Formula  System  Method  Remark  Result
hydroxylated bixbyite In₂O₃(111) substrate with 3.4 × 10¹⁴ bridging OH groups/cm²  C atom (in C9H17N2Zr; bonded to 3 H and N; 0.9 Å above the adsorbate-free surface's top heavy atom) of the adsorbed product of the step O-H* + ZrCp(NMe2)3 → O-Zr(C5H5)(NMe2)2* + HNMe2, adsorbed at a surface density of 0.56 × 10¹⁴ per cm²  r2SCAN ΔSCF on r2SCAN+rVV10 geometries  its lab check passed, but had no case like this; the product may have lower forms  C 1s binding energy (referenced to the vacuum level of the adsorbate-free surface, calibrated to one measured line) 290.35 eV
hydroxylated monoclinic ZrO2(-111), with 4.5 bridging OH per nm²  C atom (bonded to 2 H, C and Si) of intact adsorbed Si(nPr)Cl3, coverage 0.75 per nm²  HSE06 ΔSCF on r2SCAN+rVV10 geometries  its lab check passed, but had no case like this; partly dissociated, with a bond stretched by over 18%; at best metastable, as a reacted form is lower; a bond of the surface opens  C 1s binding energy (referenced to the vacuum level of the adsorbate-free surface, calibrated to one measured line) 288.33 eV
bare Ge(100), with buckled dimers (p(2×2))  C atom (bonded to 3 H and N; one of 8 alike) of intact adsorbed Zr(NMe2)4, coverage 0.78 per nm²  r2SCAN ΔSCF on r2SCAN+rVV10 geometries  its lab check passed, but had no case like this  C 1s binding energy (referenced to the vacuum level of the adsorbate-free surface, calibrated to one measured line) 290.52 eV
pristine Mo(110)  C atom (bonded to 3 H and C; one of 2 alike) of intact adsorbed Hf(MeCp)2Me(OMe), adsorbed at a surface density of 0.65 × 10¹⁴ per cm²  PBEsol ΔSCF on r2SCAN+rVV10 geometries  its lab check passed, but had no case like this; partly dissociated, with a bond stretched by over 18%; at best metastable, as a reacted form is lower  C 1s binding energy (referenced to the Fermi level, calibrated to one measured line) 285.01 eV
monoclinic HfO₂(-111) hydroxylated to 2.3 bridged and 2.3 terminal OH groups/nm²  C atom (in C10H24N3W; bonded to 3 H and C; 4.8 Å above the adsorbate-free surface's top heavy atom; one of 3 alike) of the adsorbed product of the step O-H* + W(NtBu)2(NMe2)2 → O-W(NtBu)2(NMe2)* + HNMe2, adsorbed at a surface density of 0.76 × 10¹⁴ per cm²  HSE06 ΔSCF on r2SCAN+rVV10 geometries  its lab check passed, but had no case like this; the product may have lower forms  C 1s binding energy (referenced to the vacuum level of the adsorbate-free surface, calibrated to one measured line) 290.06 eV
clean (101) face of TiO₂ in the anatase structure  C atom (in C3H7O; bonded to 3 H and C; one of 2 alike) of the adsorbed product of the step Ti(OiPr)4 → Ti(OiPr)3* + OiPr*, adsorbed at a surface density of 0.86 × 10¹⁴ per cm²  r2SCAN ΔSCF on r2SCAN+rVV10 geometries  its lab check passed, but had no case like this; the product may have lower forms  C 1s binding energy (referenced to the vacuum level of the adsorbate-free surface, calibrated to one measured line) 290.19 eV
hydroxylated alpha-phase Al₂O₃ (0001) with 15.3 × 10¹⁴ bridging OH groups per cm²  C atom (in a molecule with no bond to the surface; bonded to 2 H, N and C; one of 2 alike) of intact adsorbed trimethyl(pyrrolidino)silane, adsorbed at a surface density of 0.73 × 10¹⁴ per cm²  r2SCAN ΔSCF on r2SCAN+rVV10 geometries  its lab check passed, but had no case like this  C 1s binding energy (referenced to the vacuum level of the adsorbate-free surface, calibrated to one measured line) 290.13 eV
pristine Ru(0001)  C atom (bonded to 3 H and Hf, and to 3 Ru of the surface) of intact adsorbed Hf(MeCp)2Me(OMe), adsorbed at a surface density of 0.63 × 10¹⁴ per cm²  r2SCAN ΔSCF on r2SCAN+rVV10 geometries  its lab check passed, but had no case like this; partly dissociated, with a bond stretched by over 18%; at best metastable, as a reacted form is lower  C 1s binding energy (referenced to the Fermi level, calibrated to one measured line) 284.71 eV